| Formula | Case | Theory | Shortest bond from adsorbate C to surface Ag [Å] |
|---|---|---|---|
| CF<sub>2</sub> on unpassivated, bare Ag(111) | coverage 0.87 per nm², intact | rev-vdW-DF2 | 2.25 |